Simulation summary

formula & space group & system & method & remark & theoretical direct gap Eg,dir [eV] \\
\hline
TlSbF4 & C2 & -1% biaxial strain in the (001) plane & PBEsol & doubtful: it relaxed to a cell whose proportions differ from the given one's by over 8% & 4.043 \\
Ge4O2SBr2 & C2/m, monoclinic & - & HSE06 & - & 1.770 \\